Computed values

Al3Pd2Ce in P6/mmm, no. 191 by r2SCAN => formation enthalpy -0.9 eV atom⁻¹
Ga4Mn in Im-3m, no. 229, transition: Néel by PBE force theorem => paramagnetic Curie temperature θ_p (force theorem) 10 K, energy width of the spin-wave dispersion within the force-theorem approach 299 meV, magnon speed v_m (force theorem) 61.4 km/s [measured: Ga4Mn (phase not stated): Curie-Weiss temperature = 453 K (483 to 678 K)]